| Compound | Space group | System | Functional | Remark | Formation energy [eV/atom] | experiment |
|---|---|---|---|---|---|---|
| In4BSc3N8 | P3m1, #156 | - | revTPSS | - | -0.44 | - |
| AlScLi2O4 | P-3m1, #164 | - | r2SCAN | - | -2.84 | - |
| hafnium carbide | P63mc, #186 | started as P63mc (form 2) | PET-OMAD-S (machine-learned potential) | - | -0.29 | HfC (Fm-3m): formation enthalpy = -230.1 kJ/mol (298 K) |
| Ni3IrSi8 | Cmmm, #65 | - | PBEsol | - | -0.48 | - |
| HgPd3 | I4/mmm, #139 | - | PBEsol | - | -0.15 | - |
| ordered Mg0.5Zn0.5O | Cmmm, #65 | started as Cmmm (form 1) | PBE | - | -2.03 | - |
| PbAlBa | P-6m2, #187 | - | rSCAN | doubtful: it includes the strain energy of another functional's geometry | -0.46 | - |
| ordered Al0.5In1.5O3 | R32, #155 | R3 order with 38% unlike pairs | SevenNet-0 (machine-learned potential) | - | -1.91 | - |
| ReSnSe2Te2 | Pm, #6 | - | r2SCAN+rVV10 | - | -0.10 | - |
| ReMoS4 | - | sheet | PBE | - | -0.58 | - |
| NiCo2Si6 | C2/c, #15 | - | PBEsol | - | -0.57 | - |
| WTaS2Se2 | P3m1, #156 | - | PBE+D3(BJ) | - | -0.86 | - |